HISS predicts that a selenium-for-sulfur substitution (Se_S) (site 2 of 3) in Ag2GeSbS4 [Pmn21, #31] (1-in-16 replacement) (remark: doubtful: the cells may differ in a second way, such as a distortion that only some of them made, so their differences needn't come from the stated change) has a D(E) averaged from about 0.4 eV below to about 0.4 eV above EF of 0.098 states/eV per atom.